Calculated properties

1. KPaO2S (#99): r²SCAN electron density of states mass 8.5 m_e, effective density of conduction states at 300 K 6.3e+20 per cm³, distance to the next conduction band 0.04 eV, hole mass 1.3 m_e, hole density of states mass 2.1 m_e, effective density of valence states at 300 K 7.7e+19 per cm³
2. Cs2Zn2Si8O19 (C2): r²SCAN electron density of states mass 0.51 m_e, effective density of conduction states at 300 K 9.2e+18 per cm³, distance to the next conduction band 1.32 eV, hole mass 8.7 m_e, hole density of states mass 11 m_e, effective density of valence states at 300 K 8.6e+20 per cm³
3. epsilon-iron oxyhydroxide: r2SCAN+U electron density of states mass 10 m_e, effective density of conduction states at 300 K 7.9e+20 per cm³, distance to the next conduction band of its spin 0.30 eV, hole mass 1.3 m_e, hole density of states mass 1.9 m_e, effective density of valence states at 300 K 6.7e+19 per cm³
4. KTl2ZnF5 (#71): r²SCAN electron density of states mass 1.6 m_e, effective density of conduction states at 300 K 5.3e+19 per cm³, distance to the next conduction band 0.05 eV, hole mass 2.0 m_e, hole density of states mass 4.1 m_e, effective density of valence states at 300 K 2.1e+20 per cm³
5. LiU2O6 (#34): r2SCAN+U electron density of states mass 35 m_e, effective density of conduction states at 300 K 5.2e+21 per cm³, distance to the next conduction band of its spin 0.00 eV, distance to the conduction bottom of the other spin 0.02 eV, hole density of states mass 25 m_e, effective density of valence states at 300 K 3.2e+21 per cm³
6. Rb2ZnO2 (#72): r²SCAN electron density of states mass 0.35 m_e, effective density of conduction states at 300 K 5.1e+18 per cm³, distance to the next conduction band 2.85 eV, hole mass 7.1 m_e, hole density of states mass 14 m_e, effective density of valence states at 300 K 1.3e+21 per cm³
7. TaO2 (tantalum dioxide) (#88): r²SCAN electron density of states mass 5.7 m_e, effective density of conduction states at 300 K 3.4e+20 per cm³, distance to the next conduction band 0.00 eV, hole mass 5.1 m_e, hole density of states mass 5.9 m_e, effective density of valence states at 300 K 3.6e+20 per cm³
8. K3ZnBr5 (#140): r2SCAN+rVV10 electron density of states mass 0.40 m_e, effective density of conduction states at 300 K 6.4e+18 per cm³, distance to the next conduction band 1.14 eV, hole mass 2.7 m_e, hole density of states mass 2.3 m_e, effective density of valence states at 300 K 8.5e+19 per cm³
9. Cs3BaMn2F9 (#164): r2SCAN+U electron density of states mass 0.46 m_e, effective density of conduction states at 300 K 7.9e+18 per cm³, distance to the next conduction band of its spin 0.98 eV, hole density of states mass 26 m_e, effective density of valence states at 300 K 3.4e+21 per cm³, distance to the next valence band of its spin 0.00 eV
10. Mg3CdTe4 (P-43m): r2SCAN+rVV10 electron density of states mass 0.19 m_e, effective density of conduction states at 300 K 2.1e+18 per cm³, distance to the next conduction band 0.62 eV, hole mass 0.86 m_e, hole density of states mass 3.0 m_e, effective density of valence states at 300 K 1.3e+20 per cm³
11. KY2NbO6 (#12): r²SCAN electron density of states mass 8.2 m_e, effective density of conduction states at 300 K 5.9e+20 per cm³, distance to the next conduction band 0.00 eV, hole mass 2.5 m_e, hole density of states mass 3.4 m_e, effective density of valence states at 300 K 1.6e+20 per cm³
12. Cs3Sc3SnS8 (#166): r2SCAN+rVV10 electron density of states mass 0.44 m_e, effective density of conduction states at 300 K 7.3e+18 per cm³, distance to the next conduction band 1.45 eV, hole mass 0.90 m_e, hole density of states mass 2.1 m_e, effective density of valence states at 300 K 7.4e+19 per cm³
13. ZnIBr2 (#1): r2SCAN+rVV10 electron density of states mass 6.5 m_e, effective density of conduction states at 300 K 4.1e+20 per cm³, distance to the next conduction band 1.94 eV, hole mass 2.5 m_e, hole density of states mass 4.4 m_e, effective density of valence states at 300 K 2.3e+20 per cm³
14. K2B12F12·4H2O (P-1): r²SCAN electron density of states mass 0.79 m_e, effective density of conduction states at 300 K 1.8e+19 per cm³, distance to the next conduction band 0.47 eV, hole density of states mass 25 m_e, effective density of valence states at 300 K 3.1e+21 per cm³, distance to the next valence band 0.01 eV
15. Ag3SnF7 (#8): r²SCAN electron density of states mass 0.46 m_e, effective density of conduction states at 300 K 7.8e+18 per cm³, distance to the next conduction band 4.35 eV, hole mass 23 m_e, hole density of states mass 20 m_e, effective density of valence states at 300 K 2.2e+21 per cm³
16. LiTi(CO3)(PO4) (#4): r²SCAN electron density of states mass 17 m_e, effective density of conduction states at 300 K 1.7e+21 per cm³, distance to the next conduction band 0.00 eV, hole mass 21 m_e, hole density of states mass 13 m_e, effective density of valence states at 300 K 1.2e+21 per cm³
17. SrCuCrS3 (P21/m): r²SCAN electron density of states mass 6.4 m_e, effective density of conduction states at 300 K 4e+20 per cm³, distance to the next conduction band of its spin 0.00 eV, hole mass 1.2 m_e, hole density of states mass 3.2 m_e, effective density of valence states at 300 K 1.4e+20 per cm³
18. Cs2CaCu2Cl6 (#12): r2SCAN+rVV10 electron density of states mass 0.50 m_e, effective density of conduction states at 300 K 8.8e+18 per cm³, distance to the next conduction band 0.83 eV, hole mass 6.7 m_e, hole density of states mass 8.4 m_e, effective density of valence states at 300 K 6.1e+20 per cm³
19. BaInGaF6 (#156): r²SCAN electron density of states mass 1.5 m_e, effective density of conduction states at 300 K 4.6e+19 per cm³, distance to the next conduction band 1.28 eV, hole mass 2.2 m_e, hole density of states mass 3.9 m_e, effective density of valence states at 300 K 1.9e+20 per cm³
20. LaUTiO6 (#163): r2SCAN+U electron density of states mass 16 m_e, effective density of conduction states at 300 K 1.7e+21 per cm³, distance to the next conduction band of its spin 0.00 eV, distance to the conduction bottom of the other spin 0.18 eV, hole density of states mass 30 m_e, effective density of valence states at 300 K 4.2e+21 per cm³
21. Mg2InPN4 (Pmn21): r²SCAN electron density of states mass 0.31 m_e, effective density of conduction states at 300 K 4.2e+18 per cm³, distance to the next conduction band 1.39 eV, hole mass 2.0 m_e, hole density of states mass 4.3 m_e, effective density of valence states at 300 K 2.3e+20 per cm³
22. C10H12O3N2 (P1): r2SCAN+rVV10 electron density of states mass 3.2 m_e, effective density of conduction states at 300 K 1.4e+20 per cm³, distance to the next conduction band 0.32 eV, hole mass 9.4 m_e, hole density of states mass 12 m_e, effective density of valence states at 300 K 1e+21 per cm³
23. K2MgMnCl6 (#166): r2SCAN+U+rVV10 electron density of states mass 9.4 m_e, effective density of conduction states at 300 K 7.2e+20 per cm³, distance to the next conduction band of its spin 0.00 eV, hole mass 3.1 m_e, hole density of states mass 5.0 m_e, effective density of valence states at 300 K 2.8e+20 per cm³
24. LaCuTe2 (P-421m): r2SCAN+rVV10 electron density of states mass 0.41 m_e, effective density of conduction states at 300 K 6.7e+18 per cm³, distance to the next conduction band 0.22 eV, hole mass 1.0 m_e, hole density of states mass 2.0 m_e, effective density of valence states at 300 K 7.1e+19 per cm³
25. C13H8Br2ClN3O2 (P-1): r2SCAN+rVV10 electron density of states mass 4.7 m_e, effective density of conduction states at 300 K 2.6e+20 per cm³, distance to the next conduction band 0.01 eV, hole mass 5.8 m_e, hole density of states mass 5.3 m_e, effective density of valence states at 300 K 3e+20 per cm³
26. Sc2S3 (scandium(III) sulfide) (#2): r²SCAN electron density of states mass 3.7 m_e, effective density of conduction states at 300 K 1.8e+20 per cm³, distance to the next conduction band 0.09 eV, hole mass 0.76 m_e, hole density of states mass 1.2 m_e, effective density of valence states at 300 K 3.5e+19 per cm³
27. YCuSnSe3 (#11): r²SCAN electron density of states mass 1.2 m_e, effective density of conduction states at 300 K 3.4e+19 per cm³, distance to the next conduction band 0.00 eV, hole mass 1.9 m_e, hole density of states mass 4.0 m_e, effective density of valence states at 300 K 2e+20 per cm³
28. AcAlMoO6 (#149): r²SCAN electron density of states mass 1.4 m_e, effective density of conduction states at 300 K 4.2e+19 per cm³, distance to the next conduction band 0.60 eV, hole mass 2.0 m_e, hole density of states mass 2.0 m_e, effective density of valence states at 300 K 7e+19 per cm³
29. C7H6HgI2N2 (#14): r2SCAN+rVV10 electron density of states mass 1.3 m_e, effective density of conduction states at 300 K 3.6e+19 per cm³, distance to the next conduction band 0.00 eV, hole mass 2.7 m_e, hole density of states mass 4.1 m_e, effective density of valence states at 300 K 2.1e+20 per cm³
30. SrSn3Cl8 (#221): r2SCAN+rVV10 electron density of states mass 1.0 m_e, effective density of conduction states at 300 K 2.7e+19 per cm³, distance to the next conduction band 0.79 eV, hole mass 1.3 m_e, hole density of states mass 2.6 m_e, effective density of valence states at 300 K 1e+20 per cm³
31. Ca3In2As4 (#15): r2SCAN+rVV10 electron density of states mass 0.90 m_e, effective density of conduction states at 300 K 2.1e+19 per cm³, distance to the next conduction band 0.04 eV, hole mass 0.28 m_e, hole density of states mass 0.30 m_e, effective density of valence states at 300 K 4.2e+18 per cm³
32. Se2O3F2 (#2): r2SCAN+rVV10 electron density of states mass 8.2 m_e, effective density of conduction states at 300 K 5.9e+20 per cm³, distance to the next conduction band 0.00 eV, hole mass 4.7 m_e, hole density of states mass 7.1 m_e, effective density of valence states at 300 K 4.8e+20 per cm³